Calculated properties

Crystal, Space group, Functional, Magnetization M [μB/atom]
IrCu3, #139, DFT (r2SCAN), 0.00
spessartine garnet Mn3Al2Si3O12, -, hybrid DFT (HSE06), 0.00